Calculated properties

LaCoAl4 (space group Pmma, no. 51) (r²SCAN geometry, b < c < a setting) was studied in LAK, where its ballistic conductance per unit area across the (001) plane equals 0.109 ×10¹⁵ S/m², its ballistic conductance per unit area across the (100) plane equals 0.103 ×10¹⁵ S/m², its ballistic conductance per unit area across the (010) plane equals 0.0849 ×10¹⁵ S/m², its ballistic conductance per unit area across the (110) plane equals 0.0944 ×10¹⁵ S/m², its ballistic conductance per unit area across the (101) plane equals 0.112 ×10¹⁵ S/m² and its ballistic conductance per unit area across the (011) plane equals 0.0959 ×10¹⁵ S/m². Within DFT (PBEsol), LaB6 (space group Pm-3m) (r2SCAN structure) is found to have a ballistic conductance per unit area across the (001) plane of 0.480 ×10¹⁵ S/m², a ballistic conductance per unit area across the (110) plane of 0.445 ×10¹⁵ S/m² and a ballistic conductance per unit area across the (111) plane of 0.455 ×10¹⁵ S/m². tetragonal TaRu (r²SCAN geometry) was studied in r2SCAN + SOC (remark: the lattice has imaginary phonons at 295 K in one or more functionals), where its ballistic conductance per unit area across the (001) plane equals 1.31 ×10¹⁵ S/m², its ballistic conductance per unit area across the (100) plane equals 1.05 ×10¹⁵ S/m², its ballistic conductance per unit area across the (110) plane equals 1.07 ×10¹⁵ S/m², its ballistic conductance per unit area across the (101) plane equals 1.25 ×10¹⁵ S/m² and its ballistic conductance per unit area across the (111) plane equals 1.23 ×10¹⁵ S/m². L12 PdCu3 (space group Pm-3m, no. 221) was studied in LAK (remark: not checked against measurements), where its ballistic conductance per unit area across the (001) plane equals 0.887 ×10¹⁵ S/m², its ballistic conductance per unit area across the (110) plane equals 0.959 ×10¹⁵ S/m², its ballistic conductance per unit area across the (111) plane equals 0.929 ×10¹⁵ S/m² and its direction-averaged specific Sharvin conductance equals 0.927 ×10¹⁵ S/m². Pd16S7 (space group I-43m) (r2SCAN structure) was studied in DFT (PBEsol), where its ballistic conductance per unit area across the (001) plane equals 0.286 ×10¹⁵ S/m², its ballistic conductance per unit area across the (110) plane equals 0.285 ×10¹⁵ S/m² and its ballistic conductance per unit area across the (111) plane equals 0.279 ×10¹⁵ S/m². LuNi4As2 (space group P42/mnm, no. 136) (r²SCAN geometry) was studied in r2SCAN + SOC, where its ballistic conductance per unit area across the (001) plane equals 0.562 ×10¹⁵ S/m², its ballistic conductance per unit area across the (100) plane equals 0.328 ×10¹⁵ S/m², its ballistic conductance per unit area across the (110) plane equals 0.343 ×10¹⁵ S/m², its ballistic conductance per unit area across the (101) plane equals 0.525 ×10¹⁵ S/m² and its ballistic conductance per unit area across the (111) plane equals 0.499 ×10¹⁵ S/m². SrMgPt (space group Pnma, no. 62) (r2SCAN-optimized geometry with lattice parameters b < a < c) was studied in HSE06 hybrid DFT, where its ballistic conductance per unit area across the (001) plane equals 0.305 ×10¹⁵ S/m², its ballistic conductance per unit area across the (100) plane equals 0.300 ×10¹⁵ S/m², its ballistic conductance per unit area across the (010) plane equals 0.351 ×10¹⁵ S/m², its ballistic conductance per unit area across the (110) plane equals 0.369 ×10¹⁵ S/m², its ballistic conductance per unit area across the (101) plane equals 0.299 ×10¹⁵ S/m² and its ballistic conductance per unit area across the (011) plane equals 0.354 ×10¹⁵ S/m². Within r2SCAN meta-GGA, ZrBr (space group R-3m) (r2SCAN structure) (remark: without dispersion, so weakly bound layers or chains may lie too far apart; its Fermi surface is small, so slight doping could change this greatly; it has a gap, or nearly one, in some functional, so may be no metal) is found to have a ballistic conductance per unit area across the (0001) plane of 0.00276 ×10¹⁵ S/m², a ballistic conductance per unit area across the (10-10) plane of 0.0260 ×10¹⁵ S/m², a ballistic conductance per unit area across the (11-20) plane of 0.0258 ×10¹⁵ S/m² and a ballistic conductance per unit area across the (10-11) plane of 0.0258 ×10¹⁵ S/m². Pt5CdP (space group P4/mmm, no. 123) (r²SCAN geometry) was studied in r2SCAN + SOC, where its ballistic conductance per unit area across the (001) plane equals 0.379 ×10¹⁵ S/m², its ballistic conductance per unit area across the (100) plane equals 0.438 ×10¹⁵ S/m², its ballistic conductance per unit area across the (110) plane equals 0.441 ×10¹⁵ S/m², its ballistic conductance per unit area across the (101) plane equals 0.437 ×10¹⁵ S/m² and its ballistic conductance per unit area across the (111) plane equals 0.445 ×10¹⁵ S/m². Zr5AgSb3 (space group P63/mcm, no. 193) (r²SCAN geometry) was studied in HSE06 hybrid DFT, where its ballistic conductance per unit area across the (0001) plane equals 0.383 ×10¹⁵ S/m², its ballistic conductance per unit area across the (10-10) plane equals 0.203 ×10¹⁵ S/m², its ballistic conductance per unit area across the (11-20) plane equals 0.205 ×10¹⁵ S/m² and its ballistic conductance per unit area across the (10-11) plane equals 0.335 ×10¹⁵ S/m². Within r2SCAN meta-GGA, MgPt5As (space group P4/mmm, no. 123) (r²SCAN geometry) is found to have a ballistic conductance per unit area across the (001) plane of 0.421 ×10¹⁵ S/m², a ballistic conductance per unit area across the (100) plane of 0.453 ×10¹⁵ S/m², a ballistic conductance per unit area across the (110) plane of 0.463 ×10¹⁵ S/m², a ballistic conductance per unit area across the (101) plane of 0.458 ×10¹⁵ S/m² and a ballistic conductance per unit area across the (111) plane of 0.465 ×10¹⁵ S/m². Within HSE06 hybrid DFT, Li2AuIn (space group F-43m) (remark: not checked against measurements) is found to have a ballistic conductance per unit area across the (001) plane of 0.778 ×10¹⁵ S/m², a ballistic conductance per unit area across the (110) plane of 0.756 ×10¹⁵ S/m², a ballistic conductance per unit area across the (111) plane of 0.774 ×10¹⁵ S/m² and a direction-averaged specific Sharvin conductance of 0.768 ×10¹⁵ S/m². cobalt diantimonide (space group Pnnm, no. 58) (r2SCAN-relaxed structure, c < a < b) was studied in LAK, where its ballistic conductance per unit area across the (111) plane equals 0.360 ×10¹⁵ S/m². CrB4 (space group Pnnm) (r2SCAN structure, axes c < a < b) was studied in DFT (PBEsol), where its ballistic conductance per unit area across the (111) plane equals 0.158 ×10¹⁵ S/m². Mg2Ni3P (space group R-3m) was studied in DFT (PBEsol) (remark: not checked against measurements), where its ballistic conductance per unit area across the (0001) plane equals 1.02 ×10¹⁵ S/m², its ballistic conductance per unit area across the (10-10) plane equals 0.553 ×10¹⁵ S/m², its ballistic conductance per unit area across the (11-20) plane equals 0.544 ×10¹⁵ S/m², its ballistic conductance per unit area across the (10-11) plane equals 0.603 ×10¹⁵ S/m² and its direction-averaged specific Sharvin conductance equals 0.730 ×10¹⁵ S/m². Within DFT (PBEsol), ScCuSi (space group Pnma, no. 62) (r2SCAN-optimized geometry with lattice parameters b < a < c) is found to have a ballistic conductance per unit area across the (111) plane of 0.259 ×10¹⁵ S/m². SrPd4B (space group Pnma, no. 62) (r2SCAN-optimized geometry with lattice parameters b < a < c) was studied in LAK, where its ballistic conductance per unit area across the (001) plane equals 0.220 ×10¹⁵ S/m², its ballistic conductance per unit area across the (100) plane equals 0.406 ×10¹⁵ S/m², its ballistic conductance per unit area across the (010) plane equals 0.284 ×10¹⁵ S/m², its ballistic conductance per unit area across the (110) plane equals 0.338 ×10¹⁵ S/m², its ballistic conductance per unit area across the (101) plane equals 0.372 ×10¹⁵ S/m² and its ballistic conductance per unit area across the (011) plane equals 0.276 ×10¹⁵ S/m². SrIn (space group Fdd2) (r2SCAN structure, axes c < a < b) was studied in LAK (remark: its Fermi surface is small, so slight doping could change this greatly), where its ballistic conductance per unit area across the (111) plane equals 0.0484 ×10¹⁵ S/m². Within r2SCAN + SOC, IrPdB (space group Fdd2, no. 43) (r2SCAN-relaxed structure, c < a < b) is found to have a ballistic conductance per unit area across the (001) plane of 0.457 ×10¹⁵ S/m², a ballistic conductance per unit area across the (100) plane of 0.443 ×10¹⁵ S/m², a ballistic conductance per unit area across the (010) plane of 0.302 ×10¹⁵ S/m², a ballistic conductance per unit area across the (110) plane of 0.403 ×10¹⁵ S/m², a ballistic conductance per unit area across the (101) plane of 0.448 ×10¹⁵ S/m² and a ballistic conductance per unit area across the (011) plane of 0.423 ×10¹⁵ S/m². Nb2B3 (space group Cmcm, no. 63) (r2SCAN-relaxed structure, c < a < b) was studied in HSE06 hybrid DFT, where its ballistic conductance per unit area across the (001) plane equals 0.799 ×10¹⁵ S/m², its ballistic conductance per unit area across the (100) plane equals 0.707 ×10¹⁵ S/m², its ballistic conductance per unit area across the (010) plane equals 0.548 ×10¹⁵ S/m², its ballistic conductance per unit area across the (110) plane equals 0.704 ×10¹⁵ S/m², its ballistic conductance per unit area across the (101) plane equals 0.727 ×10¹⁵ S/m² and its ballistic conductance per unit area across the (011) plane equals 0.795 ×10¹⁵ S/m². Within r2SCAN + SOC, Lu2Pd2In (space group P4/mbm) (r2SCAN structure) is found to have a ballistic conductance per unit area across the (001) plane of 0.396 ×10¹⁵ S/m², a ballistic conductance per unit area across the (100) plane of 0.320 ×10¹⁵ S/m², a ballistic conductance per unit area across the (110) plane of 0.304 ×10¹⁵ S/m², a ballistic conductance per unit area across the (101) plane of 0.420 ×10¹⁵ S/m² and a ballistic conductance per unit area across the (111) plane of 0.416 ×10¹⁵ S/m². YVB4 (space group Pbam, no. 55) (r2SCAN-relaxed structure, c < a < b) was studied in r2SCAN + SOC, where its ballistic conductance per unit area across the (111) plane equals 0.191 ×10¹⁵ S/m². Ca2AgSi3 (space group Fmmm, no. 69) (r2SCAN-relaxed structure, a < b < c) was studied in LAK, where its ballistic conductance per unit area across the (111) plane equals 0.107 ×10¹⁵ S/m². LaTiGe3 (space group P63/mmc, no. 194) (r²SCAN geometry) was studied in r2SCAN meta-GGA, where its ballistic conductance per unit area across the (0001) plane equals 0.242 ×10¹⁵ S/m², its ballistic conductance per unit area across the (10-10) plane equals 0.227 ×10¹⁵ S/m², its ballistic conductance per unit area across the (11-20) plane equals 0.229 ×10¹⁵ S/m² and its ballistic conductance per unit area across the (10-11) plane equals 0.225 ×10¹⁵ S/m². CaIrSn2 (space group Cmcm) (r2SCAN structure, axes a < c < b) was studied in r2SCAN + SOC, where its ballistic conductance per unit area across the (111) plane equals 0.402 ×10¹⁵ S/m². Within LAK, TlCu4S3 (space group P4/mmm) (r2SCAN structure) is found to have a ballistic conductance per unit area across the (001) plane of 0.125 ×10¹⁵ S/m², a ballistic conductance per unit area across the (100) plane of 0.326 ×10¹⁵ S/m², a ballistic conductance per unit area across the (110) plane of 0.291 ×10¹⁵ S/m², a ballistic conductance per unit area across the (101) plane of 0.306 ×10¹⁵ S/m² and a ballistic conductance per unit area across the (111) plane of 0.282 ×10¹⁵ S/m². Within r2SCAN meta-GGA, La3Pd4 (space group R-3, no. 148) (r²SCAN geometry) is found to have a ballistic conductance per unit area across the (0001) plane of 0.390 ×10¹⁵ S/m², a ballistic conductance per unit area across the (10-10) plane of 0.247 ×10¹⁵ S/m², a ballistic conductance per unit area across the (11-20) plane of 0.248 ×10¹⁵ S/m² and a ballistic conductance per unit area across the (10-11) plane of 0.365 ×10¹⁵ S/m². Within HSE06 hybrid DFT, Lu5Ge3C (space group P63/mcm, no. 193) (r²SCAN geometry) is found to have a ballistic conductance per unit area across the (0001) plane of 0.394 ×10¹⁵ S/m², a ballistic conductance per unit area across the (10-10) plane of 0.165 ×10¹⁵ S/m², a ballistic conductance per unit area across the (11-20) plane of 0.165 ×10¹⁵ S/m² and a ballistic conductance per unit area across the (10-11) plane of 0.322 ×10¹⁵ S/m². Within r2SCAN + SOC, Ca7Tl3N2 (space group Cmmm, no. 65) (r2SCAN-relaxed structure, c < a < b) is found to have a ballistic conductance per unit area across the (111) plane of 0.336 ×10¹⁵ S/m². CrB-type calcium monosilicide (r2SCAN-relaxed structure, c < a < b) was studied in LAK, where its ballistic conductance per unit area across the (001) plane equals 0.260 ×10¹⁵ S/m², its ballistic conductance per unit area across the (100) plane equals 0.207 ×10¹⁵ S/m², its ballistic conductance per unit area across the (010) plane equals 0.140 ×10¹⁵ S/m², its ballistic conductance per unit area across the (110) plane equals 0.204 ×10¹⁵ S/m², its ballistic conductance per unit area across the (101) plane equals 0.244 ×10¹⁵ S/m² and its ballistic conductance per unit area across the (011) plane equals 0.249 ×10¹⁵ S/m². Within r2SCAN meta-GGA, CaPt5 (space group P6/mmm, no. 191) (r²SCAN geometry) is found to have a ballistic conductance per unit area across the (0001) plane of 0.722 ×10¹⁵ S/m², a ballistic conductance per unit area across the (10-10) plane of 0.514 ×10¹⁵ S/m², a ballistic conductance per unit area across the (11-20) plane of 0.525 ×10¹⁵ S/m² and a ballistic conductance per unit area across the (10-11) plane of 0.706 ×10¹⁵ S/m². Within HSE06 hybrid DFT, CrB-type HfAl (space group Cmcm) (remark: not checked against measurements) is found to have a ballistic conductance per unit area across the (111) plane of 0.722 ×10¹⁵ S/m² and a direction-averaged specific Sharvin conductance of 0.586 ×10¹⁵ S/m².